{"formula": "Co₂TaTi", "sg": "P4/mmm", "xc": "r2SCAN", "magnetisation [T]": 0.59, "spin polarisation at Fermi level [%]": 74}
{"formula": "Ni₆VSi", "sg": "P4/mmm", "xc": "r2SCAN", "magnetisation [T]": 0.057, "spin polarisation at Fermi level [%]": 44}
{"formula": "Cs2Cu3SnF12", "sg": "R-3m", "xc": "r2SCAN", "magnetisation [T]": 0.039}
{"formula": "Fe₄CuLa₃Sr₂O₁₅", "sg": "R3̄m", "xc": "r2SCAN+U", "magnetisation [T]": 0.64, "spin polarisation at Fermi level [%]": 100}
{"formula": "SFRO", "sg": "C2/m", "xc": "r2SCAN+U", "magnetisation [T]": 0.28, "spin polarisation at Fermi level [%]": -100, "measured": "Sr2FeReO6 (double perovskite, I4/m): saturation moment per atom = 0.27 μB"}
{"formula": "Pd₃Mg", "sg": "P6₃/mmc", "xc": "r2SCAN", "magnetisation [T]": 0.030, "spin polarisation at Fermi level [%]": -13}
{"formula": "V₂O₃F₂", "sg": "P1̄", "xc": "r2SCAN+U", "magnetisation [T]": 0.31}
{"formula": "PuYLi₂F₈", "sg": "I4̄", "xc": "r2SCAN", "magnetisation [T]": 0.39}